Calculated properties

[r²SCAN] Sc-Pt-Ag-Zn compound Sc4Pt2AgZn (R-3m, No. 166), neutral V_{Zn} center, 32-atom cell, chemical potentials of the pure elements: defect formation energy = 0.79 eV
[HSE] Zr-In-Ga compound Zr12In3Ga (P4/mmm, No. 123), neutral Zr_{In} center (site 1 of 2), 32-atom cell, chemical potentials of the pure elements (remark: doubtful: it includes the strain energy of another functional's geometry): defect formation energy = 1.71 eV